Calculated properties

Crystal	Space group	Case	Functional	Remark	Result
amorphous In-Zn oxide (In:Zn = 2:1)	-	O atom (bonded to 2 In and 2 Zn at 1.92 to 2.29 Å), defect-free, quenched sample 8	r2SCAN meta-GGA	such values missed their lab check; a learned potential made the glass	quadrupole coupling C_Q of ¹⁷O -1.39 MHz; field-gradient asymmetry η 0.85
zincblende Si0.5Ge0.5	F-43m	Mn_Si defect, an ordered alloy, charge -2, spin 5/2, about Td symmetry, nucleus: Si with 4 Ge at 2.37 to 2.41 Å, 3.94 Å from the atom with the most spin, mean of 12 alike	HSE06 hybrid DFT	-	net spin on the atom (in its Voronoi cell) 0.014 electrons; net s spin on the atom (in its PAW sphere) 0.003 electrons; net p spin on the atom (in its PAW sphere) 0.003 electrons; net d spin on the atom (in its PAW sphere) 0.001 electrons
monoclinic ZrO2	P2_1/c	nearest-neighbor C_O–Hf_Zr pair, charge +3, spin 1/2, on the O site with 3 Zr at a mean 2.09 Å, about C1 symmetry, nucleus: O with 4 Zr at 2.10 to 2.32 Å, 4.22 Å from the atom with the most spin	DD-PBE0 on HSE06 geometries	-	isotropic ¹⁷O hyperfine coupling a -6.91 MHz; axial ¹⁷O hyperfine coupling b (A∥ = a + 2b) -2.21 MHz; quadrupole coupling eQVzz/h of ¹⁷O 0.71 MHz; net spin on the atom (in its Voronoi cell) 0.015 electrons
ligand redistribution NbI5(g) + SiH(CH3)3(g) → NbHI4(g) + SiI(CH3)3(g)	-	-	ωB97X-D3(BJ)	-	reaction entropy at 298 K and 1 bar 9.0 J/(mol K); zero-point contribution to the reaction enthalpy 0.9 kJ/mol
reaction RuCp2* → Ru(cyclo[CCHCHCHCH])(Cp)* + H* on Ru/Si-terminated CsCl-type RuSi(110)	-	-	harmonic transition-state theory on r2SCAN+rVV10//rev-vdW-DF2	the same calculation in rev-vdW-DF2 missed its lab check on barriers; the barrier may be too low, as DFT didn't follow the whole path	log10 of the reaction probability per collision from the gas (300 °C) -0.5
isolated Ag adatom on hydroxylated α-Al2O3(0001) with 15.3 bridging OH per nm²	-	-	r2SCAN+rVV10	this method missed its lab check on barriers	hopping diffusion barrier in the easiest direction 0.185 eV; hopping diffusion barrier in the second easiest direction 0.376 eV
4H-SiC	-	nearest-neighbor Sc_Si–V_C pair, C_h–Si_k site pair, total magnetization 0 μ_B (q = -1) and 1 μ_B (q = -2)	HISS	the spin is unsure; this method missed its lab check	transition level above valence band (-1/-2) 2.99 eV; transition level below conduction band (-1/-2) 0.69 eV
amorphous Ga2O3	-	O atom (bonded to 3 Ga; 3.17 Å from the defect) at an O vacancy holding one H (charge -1; as H on metal; the missing O was bonded to 3 Ga; nearest metals Ga at 1.5 Å, Ga at 1.8 Å, Ga at 2.2 Å, Ga at 3.3 Å and Ga at 3.4 Å)	LAK on r2SCAN geometries	such values missed their lab check; a learned potential made the glass; metals trap two of the electrons	quadrupole coupling C_Q of ¹⁷O 5.47 MHz
homogeneous gas-phase protolytic reaction between GaH2(C2H5) and H2 producing GaH3 and C2H6	-	-	PW6B95-D3(BJ)//ωB97X-D3(BJ)	-	reaction enthalpy at 298 K -31.2 kJ/mol
wurtzite Al0.67Sc0.33N(0001) thin-film capacitor with its top and bottom Mo(110) electrodes shorted together	-	8 cation planes thick, ordered alloy with zigzag chains of the rarer cation, bcc Mo strained to fit the film, abrupt single-domain model, with Pt in place of the metal of the electrode's first plane at its top interface, polarized toward the top interface	r2SCAN+rVV10	not checked against measurements; an electrode reconstructed	shift of the top interface's electron barrier from the unmodified interface's 0.18 eV
zinc-blende GaAs	F-43m	Mg on Ga's site next to Si on Ga's site, charge 0, atom: As with 1 Si at 2.35 Å, 2 Ga at 2.46 Å and 1 Mg at 2.57 Å, 2.4 Å from the defect	PBEsol ΔSCF on r2SCAN geometries	such values missed their lab check; one k-point can split like atoms by about 0.3 eV	core-level As 3d binding-energy shift (relative to the perfect crystal) -0.03 eV
pristine Mo(100) after an uptake of 7.6 S atoms nm⁻²	-	recoil ejection of MoS from the surface, 10.25 eV outward recoil normal to the surface applied to all of MoS including shared ligands, one trajectory, 9 Mo-Mo, 3 Mo-S, 4 S-Mo bonds to the surface, Mo 1.25 Å below the highest atom, A = 0.79 nm², T = 0 K	r2SCAN molecular dynamics	-	magnetic moment within the MoS's atomic spheres (at 145.3 fs) 2.97 μB; magnetic moment within the MoS's atomic spheres (at 181.69 fs) 3.22 μB; magnetic moment within the MoS's atomic spheres (at 223.14 fs) 3.19 μB